First-principles data

Si(111) with a single fluorine atom chemisorbed on each first-layer silicon atom, etch step (*Si)2SiF2 + H2O(g) → (*Si)SiF2(OH) + *SiH (H2O breaking the Si-Si back bond; once the site has reacted with 1 F2), 1.15 nm² cell | HSE06-D3(BJ)//r²SCAN+rVV10 with a ωB97M-V cluster correction (remark: r2SCAN+rVV10 missed its lab check on barriers; a higher saddle may lie on the way; an adsorbed atom starts beneath the surface; the saddle covers only a later part of the step) | E_a (from the adsorbed state): 0.94 eV | ΔE‡ measured from the separated reactants: 0.62 eV | E_a,overall (largest value of later-state energy minus earlier-state energy): 0.94 eV
F-terminated amorphous SiO2 (4.1 F nm⁻²), reaction MoCl5 → MoCl4* + Cl* (opening one of the surface's Si-O bonds), 1.45 nm² cell | rev-vdW-DF2//r²SCAN+rVV10 (remark: r2SCAN+rVV10 missed its lab check on barriers; one patch of a glass that a learned potential made; the slab has a lower form) | activation barrier relative to the adsorbed state: 1.22 eV | transition-state energy referenced to the reactants at infinite separation: 0.70 eV
fluorinated monoclinic HfO2(-111), with 18.3 F per nm², ligand transfer F* + SiCl4 → Cl* + SiFCl3, which hands Cl to a top Hf atom (originally bonded to 5 F and 3 O; already with 1 Cl in place of as many F), 1.31 nm² cell | RPBE//r²SCAN+rVV10 (remark: r2SCAN+rVV10 missed its lab check on barriers; a higher saddle may lie on the way; the starting surface has a lower form; the surface is metastable, as it has a lower form) | E_a from the adsorbed state: 2.30 eV | energy of the TS referenced to the separated reactants: 2.64 eV | transition-state energy relative to the adsorbed products: 0.69 eV | highest overall barrier between any state and a later state, with the desorption step counted: 2.64 eV
Si(001)-(2×1), otherwise clean, 1 subsurface Ge atom under the site, reaction Cl* + H* → HCl(g) (recombinative desorption) at neighbouring atoms of two dimers in one row (Si-Cl and Si-H), 2.36 nm² cell | HSE06-D3(BJ)//r²SCAN+rVV10 (remark: r2SCAN+rVV10 missed its lab check on barriers; no saddle was found) | barrier height: 2.68 eV
β-Si3N4(0001) terminated with 6.0 NH2 and 6.0 NH groups per nm², reaction N-H* + N-SiH3* → (N)2SiH2* + H2 (later ligand exchange; following N-H* + SiH3(NiPr2) → N-SiH3* + HNiPr2; the grafted Si is bonded to one NH of the surface), 1.50 nm² cell | ωB97M-V//r²SCAN+rVV10 (remark: r2SCAN+rVV10 missed its lab check on barriers) | barrier height: 2.31 eV | energy barrier of the reverse surface reaction, from adsorbed products: 2.37 eV